HfI₂ (P6₃/mmc, #194), temperature: 600, bands: hse06, carriers: holes, doping: 19
functional: phonons at Γ and the response to a field (r2SCAN+rVV10)
static relative permittivity supplied to AMSET: 11.1
effective polar optical phonon energy ħω_po: 22 meV

GaTlTe₂ (I4/mcm, #140), temperature: 600, bands: hse06, carriers: electrons, doping: 19
functional: phonons at Γ and the response to a field (r2SCAN)
static relative permittivity supplied to AMSET: 34.8
effective polar optical phonon energy ħω_po: 8 meV

CdGe₆Te₇ (R3, #146), temperature: 600, carriers: holes, doping: 19
functional: phonons at Γ and the response to a field (r2SCAN+rVV10)
static relative permittivity supplied to AMSET: 88.2
effective polar optical phonon energy ħω_po: 17 meV

V₂O₅ (C2/m, #12)
functional: phonons at Γ and the response to a field (r2SCAN+rVV10)
static relative permittivity supplied to AMSET: 17.5
effective polar optical phonon energy ħω_po: 94 meV

Mo₂CaO₄ (P1̄, #2), temperature: 900, bands: hse06, carriers: electrons, doping: 19
functional: phonons at Γ and the response to a field (r2SCAN)
static relative permittivity supplied to AMSET: 13.9
effective polar optical phonon energy ħω_po: 64 meV

CdSbAs (Pna2₁, #33), temperature: 900, bands: hse06, carriers: electrons, doping: 19
functional: phonons at Γ and the response to a field (r2SCAN)
static relative permittivity supplied to AMSET: 14.0
effective polar optical phonon energy ħω_po: 14 meV

ScTeSe (P1̄, #2), temperature: 600, bands: hse06, carriers: electrons, doping: 19
functional: phonons at Γ and the response to a field (r2SCAN)
static relative permittivity supplied to AMSET: 37.1
effective polar optical phonon energy ħω_po: 28 meV

ZnBa₂Se₃ (Pnma, #62), temperature: 300, bands: hse06, carriers: holes, doping: 19
functional: phonons at Γ and the response to a field (r2SCAN+rVV10)
static relative permittivity supplied to AMSET: 12.3
effective polar optical phonon energy ħω_po: 22 meV

CuLuO₃ (Pnma, #62)
functional: phonons at Γ and the response to a field (r2SCAN+U)
static relative permittivity supplied to AMSET: 16.5
effective polar optical phonon energy ħω_po: 44 meV

ordered LiHf₀.₅Ti₀.₅RhGe₀.₅Si₀.₅ (R3m, #160), temperature: 900, bands: hse06, carriers: holes, doping: 19
functional: phonons at Γ and the response to a field (r2SCAN)
static relative permittivity supplied to AMSET: 28.4
effective polar optical phonon energy ħω_po: 33 meV

GaZnAgS₃ (Cm, #8)
functional: phonons at Γ and the response to a field (r2SCAN)
static relative permittivity supplied to AMSET: 9.0
effective polar optical phonon energy ħω_po: 38 meV

vysotskite (PdS) (P4₂/m, #84), temperature: 600, bands: hse06, carriers: electrons, doping: 19
functional: phonons at Γ and the response to a field (r2SCAN+rVV10)
static relative permittivity supplied to AMSET: 20.7
effective polar optical phonon energy ħω_po: 17 meV

Ag₃CsS₂ (P3̄m1, #164), temperature: 900, bands: hse06, carriers: holes, doping: 19
functional: phonons at Γ and the response to a field (r2SCAN)
static relative permittivity supplied to AMSET: 6.5
effective polar optical phonon energy ħω_po: 10 meV

PbPtSe3 (Pnma), temperature: 600, bands: hse06, carriers: electrons, doping: 19
functional: phonons at Γ and the response to a field (r2SCAN+rVV10)
static relative permittivity supplied to AMSET: 31.7
effective polar optical phonon energy ħω_po: 10 meV

GaGeO₂N (C2/m, #12), temperature: 300, bands: hse06, carriers: electrons, doping: 19
functional: phonons at Γ and the response to a field (r2SCAN)
static relative permittivity supplied to AMSET: 11.1
effective polar optical phonon energy ħω_po: 78 meV

Rh₂ZnSe₄ (Fd3̄m, #227), temperature: 600, bands: hse06, carriers: electrons, doping: 19
functional: phonons at Γ and the response to a field (r2SCAN+rVV10)
static relative permittivity supplied to AMSET: 15.3
effective polar optical phonon energy ħω_po: 20 meV

MgKSb (P4/nmm, #129)
functional: phonons at Γ and the response to a field (r2SCAN+rVV10)
static relative permittivity supplied to AMSET: 10.8
effective polar optical phonon energy ħω_po: 22 meV

Ge₄SbTe₄ (P3m1, #156), temperature: 300, bands: hse06, carriers: electrons, doping: 19
functional: phonons at Γ and the response to a field (r2SCAN+rVV10)
static relative permittivity supplied to AMSET: 83.0
effective polar optical phonon energy ħω_po: 18 meV

In₄S₃ (C2/m, #12), temperature: 600, bands: hse06, carriers: holes, doping: 19
functional: phonons at Γ and the response to a field (r2SCAN)
static relative permittivity supplied to AMSET: 20.1
effective polar optical phonon energy ħω_po: 19 meV

Sc₂Te₃ (Fddd, #70), temperature: 600, bands: hse06, carriers: holes, doping: 19
functional: phonons at Γ and the response to a field (r2SCAN)
static relative permittivity supplied to AMSET: 23.9
effective polar optical phonon energy ħω_po: 28 meV

InSbO₄ (P2₁/c, #14), temperature: 300, bands: hse06, carriers: electrons, doping: 19
functional: phonons at Γ and the response to a field (r2SCAN)
static relative permittivity supplied to AMSET: 11.8
effective polar optical phonon energy ħω_po: 60 meV

BaCuScTe3 (Cmcm), temperature: 600, bands: hse06, carriers: holes, doping: 19
functional: phonons at Γ and the response to a field (r2SCAN)
static relative permittivity supplied to AMSET: 20.2
effective polar optical phonon energy ħω_po: 20 meV

ordered KIn₀.₅Al₀.₅Sn₂ (Cc, #9), temperature: 900, bands: hse06, carriers: electrons, doping: 19
functional: phonons at Γ and the response to a field (r2SCAN+rVV10)
static relative permittivity supplied to AMSET: 21.0
effective polar optical phonon energy ħω_po: 8 meV

VAuCu₂Se₄ (P3₁, #144), temperature: 600, bands: hse06, carriers: holes, doping: 19
functional: phonons at Γ and the response to a field (r2SCAN)
static relative permittivity supplied to AMSET: 8.8
effective polar optical phonon energy ħω_po: 17 meV

Ge₂Te₃ (P1, #1)
functional: phonons at Γ and the response to a field (r2SCAN+rVV10)
static relative permittivity supplied to AMSET: 10.2
effective polar optical phonon energy ħω_po: 14 meV

Pb₄CaSe₅ (P4/nmm, #129)
functional: phonons at Γ and the response to a field (r2SCAN+rVV10)
static relative permittivity supplied to AMSET: 87.3
effective polar optical phonon energy ħω_po: 19 meV

WNbCsTe₄ (Pbcm, #57), temperature: 600, bands: hse06, carriers: holes, doping: 19
functional: phonons at Γ and the response to a field (r2SCAN)
static relative permittivity supplied to AMSET: 12.8
effective polar optical phonon energy ħω_po: 10 meV

stannite Cu2HgSiTe4 (I-42m), temperature: 300, bands: hse06, carriers: holes, doping: 19
functional: phonons at Γ and the response to a field (r2SCAN+rVV10)
static relative permittivity supplied to AMSET: 16.8
effective polar optical phonon energy ħω_po: 12 meV

Ba3SiO (Pnma), temperature: 600, bands: hse06, carriers: electrons, doping: 19
functional: phonons at Γ and the response to a field (r2SCAN+rVV10)
static relative permittivity supplied to AMSET: 34.5
effective polar optical phonon energy ħω_po: 27 meV

SrTl₄Te₃ (I4/mcm, #140), temperature: 600, bands: hse06, carriers: holes, doping: 19
functional: phonons at Γ and the response to a field (r2SCAN)
static relative permittivity supplied to AMSET: 56.3
effective polar optical phonon energy ħω_po: 11 meV

ordered PtSn₀.₅Si₀.₅Se (R3, #146), temperature: 900, bands: hse06, carriers: holes, doping: 19
functional: phonons at Γ and the response to a field (r2SCAN+rVV10)
static relative permittivity supplied to AMSET: 25.1
effective polar optical phonon energy ħω_po: 27 meV

Pd₂BaO₃ (I4₁/amd, #141), temperature: 900, bands: hse06, carriers: electrons, doping: 19
functional: phonons at Γ and the response to a field (r2SCAN)
static relative permittivity supplied to AMSET: 18.1
effective polar optical phonon energy ħω_po: 24 meV